With DFT (LDA), we obtain for a (11-20)-oriented slab of TaN (tantalum(III) nitride) (about 7 Å thick, with Mo for the outermost Ta) a net spin moment of 0.00 Bohr magnetons per atom. Calculations on AgSbS3 [#12] with DFT (r2SCAN) yield an average distance between Sb and its 4 nearest neighbours of 2.375 angstrom. Experimentally, CsI3 (Pnma) has a formation enthalpy of -0.935 eV/atom (orthorhombic). With SCAN, we obtain for CsI3 (caesium triiodide) [#62] (remark: doubtful: it includes the strain energy of another functional's geometry) a formation enthalpy of -1.15 eV per atom. Calculations on a substitutional B impurity at the Si site (BSi) (site 2 of 2) in HfZrSi2O8 [#119] (1 in 8) with MACE-MPA-0+D3(BJ) (machine-learned potential) yield a substitutional energy of 3.21 eV.